Calculated properties

| Crystal | Space group | Functional | Result |
|---|---|---|---|
| CuPd6Ni | #123 | r²SCAN with spin–orbit coupling | m_L(Ni) with spins along the c direction 0.078 μ_B; nickel orbital moment m_orb for S ∥ a 0.095 μ_B |
| ScFeB2 | Pnma | r2SCAN meta-GGA | saturation magnetization 0.30 T; P(E_F) -37 % |